Simulation summary

Task: estimate the RPBE + transition-state theory with r²SCAN vibrations result for dinickel silicide (Pnma) (Ni-rich by 0.2 at.%) (remark: the same calculation in r2SCAN missed its lab check on diffusion in compounds; a lower path may exist).
Answer: activation energy for net-transport (not tracer) diffusion of Ni along the b axis at 300 °C 1.76 eV, log10 of the mass-transport (non-tracer) diffusion coefficient of Ni along the b axis in cm²/s at 100 °C -24.9, log10 of the mass-transport (non-tracer) diffusion coefficient of Ni along the b axis in cm²/s at 300 °C -17.9 and log10 of the mass-transport (non-tracer) diffusion coefficient of Ni along the b axis in cm²/s at 400 °C -15.6

Q: What does r²SCAN + transition-state theory with r²SCAN vibrations give for Al3Ni (Pnma) (stoichiometric crystal) (remark: this method missed its lab check on diffusion in compounds; leaves out a mechanism that could be faster; a lower path may exist)?
A: The Ea of Ni net-transport diffusivity (not tracer) at 300 °C, ∥ c is 2.56 eV, the log10 of the mass-transport (non-tracer) diffusion coefficient of Ni along the c axis in cm²/s at 100 °C is -35.4, the log10 of the mass-transport (non-tracer) diffusion coefficient of Ni along the c axis in cm²/s at 300 °C is -23.3, the log10 of the mass-transport (non-tracer) diffusion coefficient of Ni along the c axis in cm²/s at 400 °C is -20.0, the pre-exponential factor of the net-transport (non-tracer) diffusion coefficient of Ni along the c axis is 0.2 cm²/s and the activation volume for net-transport (non-tracer) diffusion of Ni along the c axis is 0.27 atomic volumes.